{"compound": "C6H8FeN4O3", "space_group": "P-1", "method": "r2SCAN+SOC", "valence spin splitting [meV]": 0.00, "valence spin splitting coefficient α [eV Å]": 0.00, "conduction spin splitting [meV]": 0.00, "conduction spin splitting coefficient α [eV Å]": 0.00}
{"compound": "Br6S2Sn5", "space_group": "C2/m", "method": "r2SCAN+SOC", "valence spin splitting [meV]": 0.00, "valence spin splitting coefficient α [eV Å]": 0.00, "conduction spin splitting [meV]": 0.00, "conduction spin splitting coefficient α [eV Å]": 0.00}
{"compound": "O13Pb4Sb2Sn2", "space_group": "Imm2", "method": "r2SCAN+SOC", "valence spin splitting [meV]": 2, "conduction spin splitting [meV]": 0.00}
{"compound": "C16H16Cl2N2O3", "space_group": "P-1", "method": "r2SCAN+SOC", "valence spin splitting [meV]": 0.00, "valence spin splitting coefficient α [eV Å]": 0.00, "conduction spin splitting [meV]": 0.00, "conduction spin splitting coefficient α [eV Å]": 0.00}
{"compound": "C2H5KN3O3PS2", "space_group": "P-1", "method": "r2SCAN+SOC", "valence spin splitting [meV]": 0.00, "valence spin splitting coefficient α [eV Å]": 0.00, "conduction spin splitting [meV]": 0.00, "conduction spin splitting coefficient α [eV Å]": 0.00}
{"compound": "Ba2La2O5", "space_group": "Pnma", "method": "r2SCAN+SOC", "valence spin splitting [meV]": 0.00, "valence spin splitting coefficient α [eV Å]": 0.00, "conduction spin splitting [meV]": 0.00, "conduction spin splitting coefficient α [eV Å]": 0.00}
{"compound": "Ag2Cl6IrK", "space_group": "R-3", "method": "r2SCAN+SOC", "valence spin splitting [meV]": 0.00, "valence spin splitting coefficient α [eV Å]": 0.00, "conduction spin splitting [meV]": 0.00, "conduction spin splitting coefficient α [eV Å]": 0.00}
{"compound": "BaCd2F8Pb", "space_group": "I-4m2", "method": "r2SCAN+SOC", "valence spin splitting [meV]": 1, "conduction spin splitting [meV]": 0.00}